indium scandium nitride (InScN2) [P3m1, trigonal]; PW91; computed E_gap: 1.52 eV
MgZnO2 [C2/m]; HSE06@PBE; computed E_gap: 3.93 eV; vs expt.: Mg0.5Zn0.5O (alloy): band gap 4.5 eV (film, metastable solid solution)